Simulation summary

Task: estimate the r2SCAN+rVV10 result for a (10-10)-oriented Sb2PTe3I3 surface (space group P31m, No. 157).
Answer: surface energy 0.41 J/m²

Q: What does DFT-r2SCAN give for the (110) surface of Ni2GaO4 (space group Imma)?
A: The surface energy is 1.46 J/m².

Task: estimate the DFT-r2SCAN result for a (001)-oriented SrLa3Mn4Sn4 surface (space group P4mm, No. 99).
Answer: surface energy 0.57 J/m²

Q: What does DFT-r2SCAN give for a (10-1)-oriented Sr2LaGaV2O9 surface (space group C2, No. 5)?
A: The surface energy is 1.06 J/m².

Task: estimate the DFT-r2SCAN result for a (10-10)-oriented GdFeNi4 surface (space group P6/mmm, No. 191).
Answer: surface energy 2.02 J/m²

Q: What does DFT-r2SCAN give for a (110)-oriented Fe3Ni surface (space group P4/mmm, No. 123)?
A: The surface energy is 2.27 J/m².

Task: estimate the DFT-r2SCAN result for a (10-17)-oriented Pb2Ce2N2Se3 surface (space group R-3m, No. 166).
Answer: surface energy 0.41 J/m²

Task: estimate the DFT-r2SCAN result for the (100) surface of Th3P4-type Ti3N4 (space group I-43d).
Answer: surface energy 1.57 J/m²

Task: estimate the r2SCAN+rVV10 result for the (0001) surface of Be2(NH3)B4N4F4 (space group P3) (remark: may be polar).
Answer: surface energy 0.16 J/m²

Task: estimate the DFT-r2SCAN result for a (102)-oriented CaGeAs2 surface (space group I-42d, No. 122) (remark: perhaps lowered by a distortion).
Answer: surface energy 0.52 J/m²

Q: What does DFT-r2SCAN give for a (210)-oriented tellurium dioxide surface (space group Pbcn, No. 60)?
A: The surface energy is 0.20 J/m².

Q: What does DFT-r2SCAN give for the (010) surface of P2O5 (space group C2/c)?
A: The surface energy is 0.67 J/m².

Q: What does DFT-PBEsol give for a (010)-oriented Ca2TcC2 surface (space group Pnma, No. 62)?
A: The surface energy is 1.10 J/m².

Task: estimate the DFT-r2SCAN result for the (10-11) surface of NaGeN (space group P63mc) (remark: may be polar).
Answer: surface energy 0.98 J/m²

Task: estimate the DFT-r2SCAN result for the (114) surface of BaSeF (space group C2/m).
Answer: surface energy 0.27 J/m²

Q: What does DFT-r2SCAN give for a (11-1)-oriented Y4ZrRu2N surface (space group C2/c, No. 15)?
A: The surface energy is 1.43 J/m².